With r²SCAN+rVV10, we obtain for a C atom (bonded to 2 C and F; one of 2 alike) of intact adsorbed hexafluorobutadiene on amorphous Al2O3 bearing 7.2 fluorine atoms per square nanometer (coverage 0.90 per nm²) (remark: one small patch, and a learned potential made the glass; the surface is metastable, as it has a lower form) a smallest bond length d(C–C) of 1.34 Å, an upper end of the C–C bond-length range of 1.42 Å, a bond distance R(C–F) of 1.35 Å and a height above the topmost non-hydrogen atom of the adsorbate-free surface of 0.8 Å.